DFT results

- low-density amorphous InGaZnO4 (5.53 g/cm³), O atom (bonded to 2 Ga at 1.77 to 1.78 Å), non-defective cell, melt-quench realization 7: LAK on r²SCAN geometries (remark: such values missed their lab check; a learned potential made the glass) ¹⁷O quadrupolar coupling constant C_Q 4.65 MHz